When the (011) surface of ScSeS (space group P-1) is calculated with r²SCAN+rVV10, the ionization potential is 6.19 eV.
We ran r2SCAN meta-GGA on the Ba2Mg3H10(10-1) surface (space group C2/m) and found that its ionization potential is 5.31 eV.
We ran r²SCAN+rVV10 on the Rb2S3(110) surface (space group Cmc2_1) and found that its ionization potential is 3.76 eV.
We ran r2SCAN meta-GGA on the Ba2PbO3(100) surface (space group P2_1/c) and found that its ionization potential is 3.35 eV.
When the MgAl2SiN4(102) surface (space group I-42m) is calculated with r2SCAN meta-GGA, the ionization potential is 5.17 eV.
We ran r²SCAN+rVV10 on the ordered CdTe0.8Se0.2(11-20) surface (space group P3m1) and found that its ionization potential is 5.63 eV.
We ran r2SCAN meta-GGA on the cubic perovskite SrSiO3(211) surface and found that its ionization potential is 6.03 eV.
When the Li3PaSe4(010) surface (space group P2/c) is calculated with r2SCAN meta-GGA, the ionization potential is 5.80 eV.
We ran r2SCAN meta-GGA on the (0001) surface of ilmenite-type LiNbO3 (space group R-3) and found that its ionization potential is 7.01 eV.
We ran r2SCAN meta-GGA on the Cd2Si2AsP3(30-1) surface (space group C2) and found that its ionization potential is 5.43 eV.
We ran r²SCAN+rVV10 on the GdHfF7(001) surface (space group P2_1) and found that its ionization potential is 10.48 eV.
When the SrAl2Sb2O7(0001) surface (space group R32) is calculated with r2SCAN meta-GGA, the ionization potential is 5.00 eV.
When the (010) surface of Ca4AsCl5 (space group Cmmm) is calculated with r2SCAN meta-GGA, the ionization potential is 4.14 eV.
When the (10-1) surface of Bi5Ru2O12 (space group C2/m) is calculated with r2SCAN meta-GGA, the ionization potential is 4.38 eV.
We ran r²SCAN+rVV10 on the wurtzite CdTe(10-10) surface (space group P6_3mc) and found that its ionization potential is 5.54 eV. Measurements on CdTe (F-43m) find an ionisation energy of 5.9 eV (sum of gap and electron affinity).
When the half-Heusler ScRhTe(110) surface is calculated with r²SCAN+rVV10, the ionization potential is 3.64 eV.